Simulation summary

gallium aluminum sulfide GaAlS3 (Cc), (010)-oriented surface, film thickness 12.8 Å by PW91 => conduction band minimum below the vacuum level 4.15 eV
Zr2Ti2Te7Se, nanosheet by DFT-r2SCAN (remark: doubtful: it includes the strain energy of another functional's geometry) => enthalpy of formation -0.96 eV per atom
3R-AgInO2 (11-20) surface, film thickness 9.9 Å by LAK => ionization potential 5.27 eV
Pd3Ag2CuSn2 (Pmm2) by DFT-PBEsol => enthalpy of formation -0.27 eV per atom
zirconium cobalt silicide Zr4Co7Si6 (Im-3m), Pt(Co) defect (6-fold site), 1-in-14 replacement by DFT-PBE (remark: doubtful) => density of states N(E) averaged over approximately E_F ± 0.4 eV 0.436 states/eV per atom
rubidium palladium carbide Rb2PdC2 (P-3m1) by PET-OMat-S (machine-learned potential) => enthalpy of formation -0.03 eV per atom
MgSiO3 (C2/m), (100) surface, 18.8 Å film by revPBE => ionization potential 7.58 eV
Ge3N4 (I-43d), neutral N vacancy, 28-atom cell, N-rich by PBE+D3 (remark: doubtful: it includes the strain energy of another functional's geometry) => defect formation energy 2.53 eV
AuCuAl4 intermetallic (I422) by DFT-PBE => density of states N(E) averaged over approximately E_F ± 0.2 eV 0.358 states/eV per atom
magnesium titanium oxide MgTiO3, Mg(Ti)^0 defect in a sheet, 30-atom supercell, referenced to the pure elements by r2SCAN+D3(BJ)-ATM (remark: doubtful: it includes the strain energy of another functional's geometry) => defect formation energy 7.11 eV
L12 Ag3In, Sn(In) defect, 1-in-8 replacement by DFT-PBEsol => substitutional energy 0.17 eV
tantalum titanium carbide Ta3TiC4 (Pm-3m) by DFT-PBE => lattice parameter a 4.443 Å
CdHgSeTe (R3m) by r2SCAN+D4 => mean atomic volume 31.9 Å³ per atom
scheelite-type HfGeO4, Sc(Hf) defect, 1-in-4 replacement by PET-OMat-S (machine-learned potential) => substitutional energy 2.76 eV
silver aluminum indium oxide Ag2AlInO4 (P-31m) by DFT-PBEsol (remark: doubtful) => directional harmonic mean hole mass ⟨1/m_h*⟩⁻¹ 2.483 m_0
CdZnP2S6 (C2), Vac(P)^0 defect, 30-atom supercell, referenced to the pure elements by PBE+D3(BJ) => defect formation energy 2.71 eV